Compound; System; Functional; Remark; TS distance between the H and Br atoms that become bonded [Å]; R(Ge-H) in the transition-state geometry, bond broken [Å]; R(Sn-Br) in the transition-state geometry, bond broken [Å]; Lower bound on the imaginary frequency of the transition state [1/cm]
Ge(001) 2×1 surface without co-adsorbates; reaction H* + Br* → HBr(g) (recombinative desorption) at the two atoms of one dimer (Ge-H and Sn-Br), 2.56 nm² surface cell; r2SCAN+rVV10; "other bonds change too; the saddle covers only part of the step; the saddle may be that of another motion"; 1.43; 3.33; 3.44; 98